{"compound": "adsorbate-free Mo(110)", "system": "intact adsorbed HfCp(NMe2)3, areal coverage of 0.89 per square nanometer", "method": "r²SCAN on r²SCAN+rVV10 geometries", "work function with the adsorbate [eV]": 3.00}
{"compound": "Y-substituted wurtzite Al₀.₇₅Sc₀.₂₅N (16.7% cation-site substitution)", "system": "(0001) epitaxial film, +3% biaxial strain, alloy modeled by one Al₂₈Sc₁₂Y₈N₄₈ SQS", "method": "r²SCAN+rVV10", "effective coordination number of Al": 3.9, "mean bond length of Al [Å]": 1.937, "effective coordination number of Y": 4.4, "mean bond length of Y [Å]": 2.255, "effective coordination number of Sc": 4.2, "mean bond length of Sc [Å]": 2.129}